DFT results

ordered Zr0.5Ti0.5S2 (P-4m2)
functional: DFT (r2SCAN)
mean atomic volume: 19.6 Å³/atom

Sc3SbTe6 (R3m)
functional: rev-vdW-DF2
formation energy: -0.93 eV per atom